Calculated properties

[r2SCAN+rVV10//rev-vdW-DF2] the reaction cyclo[CH2CH2CH2CH2CHCH]* → cyclo[CH2CH2CH2CHCHCH]* + H* on Si-terminated tetragonal MoSi2(112) (remark: not checked against measurements): ΔE of reaction with adsorbates at infinite separation = -0.15 eV
[RPBE//rev-vdW-DF2] SiH2N(CH3)2* → N(CH3)2* + SiH2* on the Si-terminated ZrSi2(021) surface (c < a < b) (remark: not checked against measurements): ΔE of reaction with adsorbates at infinite separation = -0.31 eV